First-principles data

When the etch step (*O)2SiF2 + HF(g) → (*O)SiF3 + *OH (HF breaking the Si-O back bond, with a neighbouring group of the surface as the proton's relay; once the site has reacted with 1 HF) on α-cristobalite SiO2 (101) slab, NH2 coverage 4.9 nm⁻² (cell area 1.63 nm²) is calculated with rev-vdW-DF2//r²SCAN+rVV10 (remark: r2SCAN+rVV10 missed its lab check on barriers; the surface is metastable, as it has a lower form), the Ea (from the adsorbed state) is 0.68 eV, the ETS (relative to separated reactants) is 0.05 eV and the reverse barrier is 0.49 eV. We ran r²SCAN+rVV10 on the reaction Si3H8(g) + H* → Si2H5* + SiH4(g) (exchange with a surface group; the molecule's Si atom gives one of its own H atoms to the leaving group, and takes the surface's) at a surface Ge atom on Ge(001)-(2×1)-H surface (2.56 nm² supercell) (remark: not checked against measurements) and found that its Ea from the adsorbed state is 1.85 eV, its TS energy vs. separated reactants is 1.40 eV, its Eb,rev referenced to the adsorbed products is 2.09 eV and its energetic span of the reaction path, desorption included (largest rise from any state to a later one) is 1.85 eV.